Calculated properties

compound; space group; case; method; result
orthorhombic zinc metatitanate (ZnTiO₃); Cmc2₁; (010) facet, 20.5 Å thick film; mTASK; VBM depth below vacuum 5.92 eV
chalcopyrite zinc silicon diarsenide; I-42d; point defect Mn_Si, 1 out of 10; PBEsol; "total spin magnetic moment of the cell 3 μB; largest atomic spin magnetic moment 3.072 μB"